r²SCAN predicts that Nb substituting for W in MoWO6 (P4/mmm) (1 in 4) has a computed maximum bandgap in the neighbourhood of the Fermi energy of 0.488 eV and a computed HOMO-LUMO energy gap ΔEHL of 0.000 eV.

SCAN predicts that Mg2Zn3O5 (R3m) has a computed maximum bandgap in the neighbourhood of the Fermi energy of 1.586 eV and a computed HOMO-LUMO energy gap ΔEHL of 1.586 eV. Experimentally, Zn0.6Mg0.4O (alloy, wurtzite, P63mc) has an optical gap of 4.35 eV (film, 298 K, approximate, excitonic absorption edge, barrier layers, optical transmittance).

GGA-PBE predicts that Ta substituting for Nb (Ta_Nb) in Ca2BiNbO6 (Amm2) (substituted fraction x = 1/4) has a computed maximum bandgap in the neighbourhood of the Fermi energy of 3.207 eV and a computed HOMO-LUMO energy gap ΔEHL of 3.207 eV.

HSE06+D3(BJ) predicts that inverse spinel MgGa2O4 (Imma) has a computed maximum bandgap in the neighbourhood of the Fermi energy of 4.550 eV and a computed HOMO-LUMO energy gap ΔEHL of 4.550 eV.